Computed values

Calculations on a Zn atom (bonded to 4 O; 3.88 Å from the defect) at interstitial H (charge -1; as H on metal; nearest metals Zn at 1.6 Å, In at 2.0 Å, In at 2.7 Å, Zn at 2.7 Å and Zn at 2.8 Å) in amorphous indium zinc oxide with an atomic In:Zn ratio of 1:1 with LAK on r²SCAN geometries (remark: such values missed their lab check; a learned potential made the glass; usually not the lowest form at this charge; includes a lasting rearrangement of the glass) yield a C_Q (e²qQ/h) of ⁶⁷Zn of 26.9 MHz. Calculations on a nickel substitutional on aluminum (Ni_Al) in aluminum nitride (AlN) (+1 charge state, spin-1, near-C_3v symmetry) with DD-PBE0 on HSE06 geometries (remark: may be spin-contaminated) yield a combined contribution of all aluminum atoms to the net spin magnetisation of 0.06 electrons, a combined contribution of all nitrogen atoms to the net spin magnetisation of 0.32 electrons and a combined contribution of all nickel atoms to the net spin magnetisation of 1.62 electrons. Calculations on the band of the bend of CH bonded to two C and Ru (the 5th highest in wavenumber of 6 such; 2 modes per cell) at the reacting site after the step RuCp2 → Ru(C5H5)* + C5H5* on bare Rh(111) (1.0 nm² cell) with PBEsol (remark: such values missed their lab check in r2SCAN+rVV10; the product may have lower forms) yield a harmonic vibrational frequency (intensity-weighted average) of 852 cm-1. Calculations on the reaction Y(acac)2* + F* + Sn(acac)2(g) → Y(acac)3* + SnF(acac)(g) at the added Y atom (originally bonded to 6 F) on YF₃(010) with one added YF₃ unit (surface area of 1.66 nm² per cell) with HSE06-D3(BJ)//r²SCAN+rVV10 (remark: not checked against measurements) yield a reaction energy of the ligand's uptake of -0.26 eV. With r²SCAN+rVV10, we obtain for Hf₀.₂₅Zr₀.₇₅O₂ (polar orthorhombic Pca2₁) doped with Ga on 12.5% of the cation sublattice and charge-balanced by vacancies on 3.12% of O sites (cell relaxed to zero stress, single Zr₂₁Hf₇Ga₄O₆₂ SQS, all units switched together via the tetragonal structure) (remark: not checked against measurements; the polar phase is strongly distorted; the reversed state isn't stable) a barrier to reach the tetragonal phase of 8.6 meV per formula unit. Calculations on substitutional O on the As site at the B-core 30° Shockley partial in cubic boron arsenide (BAs) (F4̄3m, No. 216) (Burgers vector 1/6⟨112⟩, line along ⟨110⟩, glide plane (111), core structure: glide set, with its core atoms paired along the line, one defect per 13.5 Å of line) with HSE06 on r²SCAN geometries (remark: the same calculation in r2SCAN missed its lab check in Si; an electronic state is unsure) yield a binding energy to the dislocation in charge state 0 (positive = attractive) of 1.66 eV, a binding energy to the dislocation in charge state +1 (positive = attractive) of 1.86 eV and a binding energy to the dislocation in charge state -1 (positive = attractive) of 1.70 eV. With HSE06 on r²SCAN geometries, we obtain for yttrium-doped R3m InGaZnO₄ with a dopant concentration of 1.4×10²¹ cm⁻³ (11.1% of the indium sites) (layered Ga/Zn ordering, periodically repeated neutral impurities, r2SCAN lattice of the pure host crystal, spin-orbit coupling not included) (remark: not checked against measurements) a doped-to-undoped conduction band velocity ratio at the filling level for one electron per dopant, corrected for supercell band folding of 1, a fraction of spectral weight remaining in the unfolded conduction band at the one-electron-per-dopant filling level of 96 %, an yttrium admixture in the conduction band at the level reached if each dopant gave one electron of 0.7 % and a pre-doping CB weight on the replaced atom at EF for 1 e⁻ per dopant of 2.9 %. Calculations on the elementary step SiH₃N(CH₃)₂* ⟶ N(CH₃)₂* + SiH₃* on NbSi₂(101̄2) (Si termination) precovered with 7.8 CH₃/nm² (in-plane cell area 1.53 nm²) with harmonic transition-state theory on rev-vdW-DF2 (remark: this method missed its lab check on clean surfaces' barriers; the surface itself rearranges; the saddle has no imaginary mode on a rigid slab; the layer rearranges into a higher form than its reference, and a lower one may exist; may include a further rebuilding of the surface; may be too fast, as any rise to the separated fragments isn't counted) yield a log10 of the forward rate coefficient in s⁻¹ at 200 °C of -5.6, a log10 of the forward rate coefficient in s⁻¹ at 300 °C of -3.0 and a log10 of the forward rate coefficient in s⁻¹ at 400 °C of -1.2. Calculations on a Zn atom (bonded to 4 O; 3.52 Å from the defect) at an O vacancy (charge 0; the missing O was bonded to 4 Zn; nearest metals Zn at 1.3 Å, Zn at 1.7 Å, Zn at 1.8 Å, Zn at 2.9 Å and Zn at 3.5 Å) in amorphous gallium zinc oxide with an atomic Ga:Zn ratio of 1:5 with HSE06 on r²SCAN geometries (remark: such values missed their lab check; a learned potential made the glass; the sign means little, as η is near 1) yield a C_Q (e²qQ/h) of ⁶⁷Zn of -12.7 MHz. With LAK ΔSCF on r²SCAN geometries, we obtain for a Ga atom (neighbours O at 1.86, 1.90 and 1.93 Å; H at 1.54 Å; nearest metal Ga at 3.21 Å; 1.54 Å from the defect) at interstitial H (charge -1; as H on metal; nearest metals Ga at 1.5 Å, Ga at 2.6 Å, Ga at 2.8 Å, Ga at 3.4 Å and Zn at 3.4 Å) in a-InGaZnO (In:Ga:Zn = 1:2:1) (remark: not checked against measurements; a learned potential made the glass; usually not the lowest form at this charge; includes a lasting rearrangement of the glass; without the cell's charged background, about 0.2 eV higher per unit of positive charge) an EB(Ga 2p) − ⟨EB(Ga 2p, defect-free film)⟩ of -0.12 eV. With ωB97X-D3(BJ), we obtain for gaseous Mg(SiMe3)Cl⁺ (doublet, cation of: chloro(trimethylsilyl)magnesium) a Mg–Si separation of 2.823 Å, a Mg–Cl separation of 2.134 Å and an angle between the Mg–Cl and Mg–Si bonds of 175 deg. With optB86b-vdW on r²SCAN geometries, we obtain for vacancy-mediated gallium diffusion in tetragonal Ru₂Al₃ (I4/mmm, No. 139) (at a Ru lattice site with a paired Ru vacancy, rich limits bounded by the pure elements or by spontaneously forming vacancies, no competing compounds included) (remark: the same calculation in r2SCAN missed its lab check; an upper bound; diffusion in real samples may be far faster) a Ru-rich activation energy for diffusion via equilibrium vacancies of 5.15 eV and an Al-rich activation energy for diffusion via equilibrium vacancies of 3.48 eV. With r2SCAN, we obtain for a chromium substitutional on hafnium (Cr_Hf) in monoclinic hafnium oxide (-1 charge state with 3 unpaired e⁻) an interatomic distance r(Cr–O) to the 4th closest O atom of 2.08 Å, a k_stretch(Cr–O) for the 4th nearest O of 1.3 eV/Å², an interatomic distance r(Cr–O) to the 5th closest O atom of 2.15 Å, a k_stretch(Cr–O) for the 5th nearest O of -0.2 eV/Å², an interatomic distance r(Cr–O) to the 6th closest O atom of 2.20 Å and a k_stretch(Cr–O) for the 6th nearest O of -1.3 eV/Å². Calculations on Ga/V-codoped ZrO₂ in the antipolar Pbca phase, 9.38 cation% Ga and 9.38 cation% V (zero external stress, random alloy modelled by one Zr₂₆Ga₃V₃O₆₄ SQS) with r2SCAN (remark: not checked against measurements) yield a pseudocubic short-axis length of 5.007 Å, a median of the three pseudocubic lattice parameters of 5.082 Å and a pseudocubic long-axis length of 5.236 Å. Calculations on NiN adsorbed on the (100) facet of NiAl with Al as the terminating layer with rev-vdW-DF2 yield a q_ads (Bader) of -2.46 e, a change in work function due to adsorption of one adsorbate per 1.0 nm² of 0.25 eV and a maximum harmonic vibrational wavenumber of the adsorbate of 604 cm-1. With r2SCAN, we obtain for an oxygen substitutional (O_Ge) in germanium (Ge) (at the measured lattice, charge -1, C2v symmetry, local vibrational mode: the highest of 2, an asymmetric Ge-O-Ge stretch) a KE(defect O)/KE(mode) of 0.91, a mode KE fraction on one Ge at 1.83 Å from defect O (higher of 2 values) of 0.05, a squared amplitude of the normalised mass-weighted eigenvector on a Ge atom 1.83 Å from the defect O, smaller of 2 such values of 0.05 and an angle of the mode eigenvector to a ⟨110⟩ axis at the defect's oxygen atom of 0 deg. With ωB97M-V//ωB97X-D3(BJ), we obtain for the gas-phase ion-pair formation e⁻ + GaCl2(iPr-amd) → GaCl2⁻ + iPr-amd⁺ (rearranged) + e⁻ (iPr-amd: N,N'-diisopropylacetamidinato) (remark: not checked against measurements) a 0 K thermochemical threshold energy of 6.67 eV. Calculations on the metathesis reaction Ir(CH₂CHCH₂)(CO)₃(g) + SiH₃N(CH₃)₂(g) → Ir(N(CH₃)₂)(CO)₃(g) + SiH₃CH₂CHCH₂(g) with transition-state theory with Eckart tunneling on ωB97M-V//ωB97X-D3(BJ) (remark: not checked against measurements; a far lower saddle may exist) yield a log10 k at 100 °C (high-pressure limit, k in cm³ molecule⁻¹ s⁻¹) of -34.6, a log10 k at 200 °C (high-pressure limit, k in cm³ molecule⁻¹ s⁻¹) of -30.9, a log10 k at 300 °C (high-pressure limit, k in cm³ molecule⁻¹ s⁻¹) of -28.5 and a log10 k at 400 °C (high-pressure limit, k in cm³ molecule⁻¹ s⁻¹) of -26.7. Calculations on an ordered monolayer of the sulfonic acid C4H10O3S (R-SO3H → RSO3* + H*, R = butyl, H* on a surface anion) on bare wurtzite ZnO(101̄0) with rev-vdW-DF2 (remark: this kind of calculation missed its lab check) yield an optimal packing density among 2.39, 2.98 and 3.98 (lowest energy per molecule) of 2.98 molecules/nm². Calculations on an N atom (in C16H40N4Ta, which has no bond to the surface; bonded to C and Ta) of reacted Ta(NtBu)(NEt2)3 (turned into C16H40N4Ta (with H from the slab, with no bond to the surface)) on ruthenium (0001) bearing a complete H adlayer in the fcc positions (0.63 nm⁻² coverage) with RPBE ΔSCF on r²SCAN+rVV10 geometries (remark: not checked against measurements; other products may be lower; the hole is probably overscreened in this small cell; a charge-transfer final state, so the main line may lie higher) yield a core-level N 1s binding-energy shift (relative to N bonded to C and Ta in gaseous Ta(NtBu)(NEt2)3, after adding the adsorbate-free surface's work function) of 1.31 eV. With r2SCAN, we obtain for Cr on Ag's site next to a vacancy of Ag in Ag (Fm-3m) (in the lowest form on its migration path) a site-projected magnetic moment at the solute, μ_solute of 4.0 μ_B and a defect-induced change in total magnetic moment of 4.7 μ_B. With r2SCAN, we obtain for manganese hopping between interstitial positions in hexagonal niobium nitride (NbN) (P6̄m2, No. 187) a QB(Mn, TS) from Bader charge analysis of 0.30 e, a Mn magnetic moment at the saddle point of 0.9 μ_B, a relaxation volume ΔV_rel at the transition state of 18.9 Å^3, a minimum Mn-N distance at the transition state of 1.77 Å and a minimum Mn-Nb distance at the transition state of 1.91 Å. With LAK on r²SCAN geometries, we obtain for an O atom (bonded to 1 In and 2 Ga at 1.87 to 2.23 Å) in amorphous indium gallium oxide with an atomic In:Ga ratio of 1:2 (quenched structure 7, no defects) (remark: such values missed their lab check; a learned potential made the glass) a C_Q(¹⁷O) of 5.13 MHz. Calculations on a hydrogen–tantalum defect pair (Hᵢ–Ta_Hf) in ordered Hf₀.₅Zr₀.₅O₂ (Pc, No. 7) (μ_tot(q = -1) = 1 μB, μ_tot(q = -2) = 0 μB, q = -1 in a metastable atomic configuration) with HSE06 (remark: a lower electronic state was found; such energies were too low in their lab check) yield a vertical optical ionization energy, electron to the conduction band, initial charge state -2 of 2.09 eV.